Simulation summary

With GGA-PBEsol, we obtain for the barium ruthenium indium oxide Ba2RuInO6 (Fm-3m, no. 225) (+1% biaxial strain parallel to (111)) (remark: not the ground state) a total magnetic moment per atom of 0.30 μB/atom.